Task: estimate the r2SCAN+rVV10 with HSE06 band edges result for Pb-site La in galena (PbS) in Fm$\bar{3}$m (growth conditions most conducive to defect formation) (remark: further charges may be stable).
Answer: defect formation energy of the +1 charge state for E$_F$ at the valence band edge -0.48 eV and defect formation energy of the 0 charge state for E$_F$ at the valence band edge 0.32 eV

Q: What does r2SCAN+rVV10 with HSE06 band edges give for Cu vacancy in AgCuZnSnSe4 in I-4 (in the growth that favours it most)?
A: The defect formation energy of the 0 charge state for E$_F$ at the valence band edge is 0.62 eV and the defect formation energy of the -1 charge state for E$_F$ at the valence band edge is 0.65 eV.

Task: estimate the DFT-r2SCAN result for alpha-CuNb$_2$O$_6$.
Answer: formation energy -2.42 eV/atom

Q: What does DFT-HSE06 give for a (1 0 2) slab of phosphophyllite (Zn$_2$Fe(PO$_4$)$_2$·4H$_2$O) (outermost layer O, subsurface H, from the bulk band edges)?
A: The electron affinity χ is 2.55 eV.